DFT results

formula & symmetry & system & theory & result \\
\hline
Cl$_{9}$Mo$_{2}$Rb$_{3}$ & R3m & - & r²SCAN & max. atomic moment 1.97 μB; saturation magnetic polarisation J$_{s}$ 0.18 T \\
C$_{3}$F$_{6}$K$_{2}$O$_{4}$ & Cm & compare: mixture & BEEF-vdW against the same mixture & BEEF-vdW decomposition energy ΔE$_{d}$ (compound minus competing-phase mixture) 34 meV/atom \\
CrHfN$_{2}$ & R$\bar{3}$m & - & r²SCAN & ΔE$_{f}$ -1.33 eV per atom \\
MnFeP2 & P21/m & - & r²SCAN & total magnetic moment per atom 0.00 Bohr magnetons per atom \\